{"compound": "La2YRu3Si6", "space_group": "#12", "method": "DFT-r2SCAN", "mean distance from Ru to its 6 nearest neighbours [Å]": 2.436}